DFT results

ωB97M(2)//PBE0-D3(BJ) run on gas-phase reaction [CuI]2 → 2 CuI (remark: not checked against measurements) finished: enthalpy of dissociation at 298 K = 247.5 kJ/mol
ωB97M(2)//PBE0-D3(BJ) run on gas-phase reaction [Cu(OH)]2 → 2 Cu(OH) (remark: not checked against measurements) finished: enthalpy of dissociation at 298 K = 212.0 kJ/mol